[r2SCAN] zirconium titanium indium nitride (Zr2TiInN) (P4/mmm, No. 123), (110) facet, TiInN-terminated, with 2 Zr beneath: electron work function = 3.60 eV
[HSE06] barium manganese oxide (Ba6Mn5O16) (Cmce, No. 64), (010) facet, terminated by BaO (out of BaMnO), with MnO, 2 O, BaO, Mn (out of BaMnO) and BaO beneath, from the bulk band edges: ionization energy = 4.69 eV
[r2SCAN with HSE06 band edges] high-barium disilicate, H_i center, optimal growth conditions for forming the defect: defect formation energy at mid-gap = 0.98 eV
[r2SCAN] mullite-type Al8O5(BO4)(BO3)3, (10-1) facet, terminated by 4 O, with Al, a half-occupied layer of Al2O2B4 and O beneath: occupied surface-state energy referenced to the valence band top = 1.49 eV, mean in-plane tensile surface stress = 0.8 N/m
[HSE06] Ga0.938V0.062N (P63mc, No. 186), randomly mixed alloy: calculated band-gap energy = 2.25 eV
[r2SCAN with HSE06 band edges] bismuth tantalum oxide (Bi4Ta2O11) (P-1, No. 2), Ti_Ta center, 2i site at (0.42, 0.7, 0.69), under the growth conditions most favorable for the defect: formation energy (charge -1, Fermi level at VBM) = 1.98 eV, formation energy (charge -2, Fermi level at VBM) = 5.55 eV
[r2SCAN with HSE06 band edges] lanthanum gallium nitride (La2GaN3) (C2/c, No. 15), V_Ga center, in equilibrium with the host's decomposition products (remark: further charges may be stable): formation energy (charge +3, Fermi level at VBM) = 0.55 eV, formation energy (charge +2, Fermi level at VBM) = 1.81 eV, formation energy (charge +1, Fermi level at VBM) = 2.94 eV, formation energy (charge 0, Fermi level at VBM) = 4.34 eV, formation energy (charge -1, Fermi level at VBM) = 5.79 eV, formation energy (charge -2, Fermi level at VBM) = 6.78 eV
[r2SCAN] yttrium scandium oxide (YSc3O) (P21/c, No. 14), (10-1) facet, YSc2O-terminated, with Sc beneath: surface energy = 1.19 J m⁻²
[HSE06] Sr4Hf3SnO12 (P-1), (001) surface, ending in 2 O over 2 Hf, from the bulk band edges: electron affinity χ = 0.79 eV
[r2SCAN] MgZn4Se5 (P3m1), (10-10) surface, ending in Zn5Se5 over Mg2Zn3Se5, from the bulk band edges: ionization energy = 6.17 eV
[HSE06] silicon nitride (Si3N4) (P63/m, No. 176), diffusion of interstitial Br, β-phase, q=+1: migration barrier height along [0 0 1] = 0.40 eV
[r2SCAN+rVV10] RbK(NH2)2 (Pm, No. 6): exfoliation energy (E_exf) = 19.9 meV/Å², exfoliation energy = 44 meV per atom, vacuum potential jump across the isolated layer = 0.11 eV, geometric thickness of one layer (without vdW radii) = 4.64 angstrom, d_interlayer (bulk) = 6.20 angstrom
[r2SCAN+U] iron tetrapolyvanadate (Fe2V4O13) (P21/c, No. 14), Vac_O (q = 0) center, Wyckoff position 4e at (0.14, 0.14, 0.41), O-rich limit: total moment difference (final − initial) = 2 μB
[r2SCAN with HSE06 band edges] MgGe2O5 (P-1, No. 2), V_Ge center, atomic position 2i: 0.31, 0.68, 0.76 (remark: further charges may be stable): (2+/+) thermodynamic transition level above the valence band edge = 1.54 eV, (2+/+) thermodynamic transition level below the conduction band edge = 3.12 eV, (+/0) thermodynamic transition level above the valence band edge = 1.68 eV, (+/0) thermodynamic transition level below the conduction band edge = 2.99 eV, (0/3-) thermodynamic transition level above the valence band edge = 2.47 eV, (0/3-) thermodynamic transition level below the conduction band edge = 2.19 eV
[CCSD(T) embedded in RPA+] gallium arsenide (GaAs), diffusion of interstitial N, zinc-blende, q=0, unpaired electrons: 1 (remark: The program warned of gap_may_close and lost_moment; The region's orbitals weren't clearly set apart from the rest in both structures, so the two regions may not be alike; The program warned of embedding_orbital_count_uncertain, gap_may_close and lost_moment): three-dimensional diffusion barrier = 1.22 eV
[r2SCAN] copper tantalum sulfide (CuTaS3) (Pnma, No. 62), (101) facet, Cu-terminated, with S beneath: change in distance of the outermost Cu atoms from the slab midplane on relaxation = -0.26 angstrom
[r2SCAN] zircon-type scandium vanadate, Vac_Sc (q = 0) center, Sc-rich conditions: E_f = 15.05 eV
[HSE06] rock-salt magnesium oxide, Sc_Mg–H_i pair: metastable (2+/+) thermodynamic transition level above the valence band edge = 5.00 eV, metastable (2+/+) thermodynamic transition level below the conduction band edge = 1.54 eV, metastable (+/0) thermodynamic transition level above the valence band edge = 3.03 eV, metastable (+/0) thermodynamic transition level below the conduction band edge = 3.51 eV
[HSE06] orthorhombic yttrium molybdate (Pbcn, No. 60), (011) facet, terminated by O (out of 3 O), with O, MoO, O, O, O, 2 O (out of 3 O) and O beneath, from the bulk band edges: electron affinity χ = 3.90 eV
[r2SCAN+rVV10] magnesium mercury selenide (MgHg3Se4) (I-42m, No. 121), (110) facet, Hg2Se2-terminated, with MgHgSe2 beneath and, on the other side, MgHgSe2-terminated, with Hg2Se2 beneath: avg. surface energy γs = 0.38 J m⁻², directionally averaged mean tensile surface stress f = 0.3 N/m
[r2SCAN] iridium molybdenum oxide (IrMoO6) (P21/c, No. 14), single Ir ↔ Mo site swap, charge: 0: total energy change on exchanging the positions of two nearby atoms = 0.13 eV
[r2SCAN] Sr2Co2O5 (Cc), (010) surface, ending in 2 O over O: occupied surface-state energy referenced to the valence band top = 0.24 eV, mean in-plane tensile surface stress = -0.5 N/m
[r2SCAN] Sc2AsSe (P63/mmc), As and Sc on each other's sites, charge: 0: total energy change on exchanging the positions of two nearby atoms = 10.52 eV
[r2SCAN+U] barium manganese carbonate (BaMn(CO3)2) (R-3, No. 148), (10-14) facet, O-terminated, with O and O beneath: surface energy = 0.39 J m⁻²